Computed values

At the PBEsol ΔSCF on r2SCAN+rVV10 geometries level, a surface Al atom (bonded to 3 O, and to N of the adsorbate; 0.6 Å above the adsorbate-free surface's top heavy atom) beside the adsorbed product of the step NH3 → NH2* + H* (NH3 dissociates at a bond to H) on clean α-Al2O3(0001) (areal coverage of 0.73 per square nanometer) (remark: the product may have lower forms) shows an Al 2p3/2 binding energy shift relative to the substrate peak of -0.48 eV.